{"compound": "BiGaIr2S6", "space_group": "P21/m", "system": "S vacancy, site 2e at 0.05 0.25 0.8", "method": "r2SCAN with HSE06 band edges", "remark": "further charges may be stable", "(2-/0) defect level above the top of the valence band [eV]": 0.90, "(2-/0) defect level below the bottom of the conduction band [eV]": 0.75}